Simulation summary

Within r2SCAN, a (213̄0)-oriented hexagonal ErMgPd surface (P6̄2m) is found to have a surface energy σ of 1.15 J m⁻².
Within r²SCANh, monoclinic K₂Ni(CN)₄ (P2₁/c) is found to have a volume per atom of 19.5 Å³ per atom.
Within r2SCAN, orthorhombic Zn₂BeS₃ (Cmc2₁) is found to have a density ρ of 3.67 g/cm³, an E_hull (compound itself excluded from the hull) of 37 meV/atom and a cohesive energy per atom of 3.63 eV per atom.
monoclinic Ag₁₅Pd₂Ir₁₅S₃₂ (Pm) was studied in r²SCANh, where its net magnetization equals 0.00 Bohr magnetons per atom.
Within r²SCAN+rVV10, orthorhombic Zr₂O₃Te (Pca2₁) is found to have a formation energy of -3.09 eV per atom.
Within r2SCAN, a (0001)-oriented trigonal LiCrTe₂ surface (P3̄m1) is found to have an ionization potential (IP) of 3.15 eV.
monoclinic Ta₃Ir₄Ga (C2/m) was studied in r2SCAN, where its formation energy equals -0.59 eV per atom.
Ti3Te2O12 (P321) was studied in r2SCAN, where its K0 equals 70 GPa.